Computed values

Intact adsorbed AlMe2Cl on (0001) surface of AlN with three fluorine atoms for every four outermost aluminum atoms (coverage 1.00 × 10¹⁴ cm⁻²) was studied in r2SCAN on r2SCAN+rVV10 geometries (remark: the slab has an unscreened polarization field; at best metastable, as a reacted form is lower; a bond of the surface opens), where its shift of the vacuum level by the adsorbate (relative to the adsorbate-free surface) equals 0.00 eV. Intact adsorbed EtSH on hydroxylated (11̄02)-oriented α-Al₂O₃ slab with 4.1 singly coordinated and 4.1 bridging OH groups per nm² (coverage 0.82 × 10¹⁴ cm⁻²) was studied in r2SCAN on r2SCAN+rVV10 geometries (remark: at best metastable, as a reacted form is lower), where its shift of the vacuum level by the adsorbate (relative to the adsorbate-free surface) equals -0.28 eV. Reacted hexafluoroacetylacetone (enol) (inserted into a surface Ge-Si bond) on Si₀.₅Ge₀.₅(100) with Si–OH and Ge–H on every dimer, alternating sides along the dimer row (coverage 0.82 × 10¹⁴ cm⁻²) was studied in r2SCAN on r2SCAN+rVV10 geometries (remark: one random arrangement of the alloy; other products may be lower), where its shift of the vacuum level by the adsorbate (relative to the adsorbate-free surface) equals 0.83 eV. Within r2SCAN on r2SCAN+rVV10 geometries, reacted XeF2 (split into Xe (with no bond to the surface) and 2 × F (on Ge)) on H-covered Ge(100)-p(2×1) with all dimers doubly occupied (one H per dimer Ge) (coverage 0.78 × 10¹⁴ cm⁻²) (remark: other products may be lower) is found to have a shift of the vacuum level by the adsorbate (relative to the adsorbate-free surface) of 0.10 eV. Within r2SCAN on r2SCAN+rVV10 geometries, intact adsorbed SiHMe3 on fluorinated monoclinic HfO₂(1̄11) with a surface F density of 18.3 × 10¹⁴ cm⁻² (coverage 0.76 × 10¹⁴ cm⁻²) (remark: the surface is metastable, as it has a lower form; a bond of the surface opens) is found to have a shift of the vacuum level by the adsorbate (relative to the adsorbate-free surface) of -0.60 eV. Within r2SCAN on r2SCAN+rVV10 geometries, the adsorbed product of the step SiH3* → SiH2* + H* (earlier: SiH3(NiPr2) dissociates at its bond to NiPr2) on clean anatase TiO₂(101) (coverage 0.86 × 10¹⁴ cm⁻²) (remark: the product may have lower forms) is found to have a shift of the vacuum level by the adsorbate (relative to the adsorbate-free surface) of -0.56 eV. Reacted PCl3 (split into Cl2P (on O and Zr) and Cl (on Zr)) on pristine monoclinic ZrO₂(1̄11) (coverage 0.75 × 10¹⁴ cm⁻²) was studied in r2SCAN on r2SCAN+rVV10 geometries (remark: other products may be lower), where its shift of the vacuum level by the adsorbate (relative to the adsorbate-free surface) equals 0.18 eV. The adsorbed product of the step O-AlEt2* + H2O → O-AlEt(OH)* + C2H6 (earlier: AlEt3 monomer binds at O-H and loses Et as C2H6) on hydroxylated hexagonal La2O3(0001), with 10.0 OH per nm² (coverage 0.83 per nm²) was studied in r2SCAN on r2SCAN+rVV10 geometries (remark: one of several forms of this termination; the surface is metastable, as it has a lower form; the product may have lower forms), where its shift of the vacuum level by the adsorbate (relative to the adsorbate-free surface) equals 0.31 eV. Reacted AlMe3 (split into C2H6AlBr (with Br from the slab, with no bond to the surface) and CH3 (on Si)) on Br-covered Si(100)-p(2×1) with all dimers doubly occupied (one Br per dimer Si) (coverage 0.85 × 10¹⁴ cm⁻²) was studied in r2SCAN on r2SCAN+rVV10 geometries (remark: other products may be lower), where its shift of the vacuum level by the adsorbate (relative to the adsorbate-free surface) equals -0.06 eV. Within r2SCAN on r2SCAN+rVV10 geometries, reacted acetic acid (split into C2H3O2 (on Ta) and H (on O)) on amorphous Ta₂O₅ with 4.7 OH groups/nm² (coverage 0.79 × 10¹⁴ cm⁻²) (remark: one small patch, and a learned potential made the glass; the surface is metastable, as it has a lower form; other products may be lower) is found to have a shift of the vacuum level by the adsorbate (relative to the adsorbate-free surface) of 0.28 eV. The adsorbed product of the step O-SnMe3* + H2O → O-SnMe2(OH)* + CH4 (earlier: SnMe4 binds at O-H and loses Me as CH4) on amorphous InGaZnO4 with 6.9 OH per nm² (coverage 0.86 per nm²) was studied in r2SCAN on r2SCAN+rVV10 geometries (remark: one small patch, and a learned potential made the glass; the surface is metastable, as it has a lower form; the product may have lower forms), where its shift of the vacuum level by the adsorbate (relative to the adsorbate-free surface) equals -0.29 eV. Within r2SCAN on r2SCAN+rVV10 geometries, reacted ClF3 (split into Cl (on As and In), F (on Ga), F (on In) and F (on Ga and In)) on pristine In₀.₅Ga₀.₅As (110) facet (coverage 0.69 × 10¹⁴ cm⁻²) (remark: the alloy is an ordered stand-in; other products may be lower) is found to have a shift of the vacuum level by the adsorbate (relative to the adsorbate-free surface) of 0.10 eV.